DFT results

At the RPBE//rev-vdW-DF2 level, the reaction Si2H6* → SiH3SiH2* + H* on Mo(110) precovered with 4.5 N(CH3)2 per nm² (1.12 nm² cell) (remark: the layer rearranges into a higher form than its reference, and a lower one may exist; an adsorbed state may be short-lived; the saddle is mainly another motion than the bond's breaking) shows an E<sub>a</sub>,rev (from separately adsorbed products) of 2.65 eV.